Q: What does PBE+D3(BJ) give for In4TeSeS2 (P3m1) (-3% biaxial strain in the (0001) plane)?
A: The volume is 28.1 Å³ per atom.